Simulation summary

SrCa2NSb (P4/mmm) by PBE0 (remark: doubtful: it includes the strain energy of another functional's geometry) → Ca3NSb–Sr3NSb mixing energy (Pm-3m endmembers as reference) 18.72 meV/atom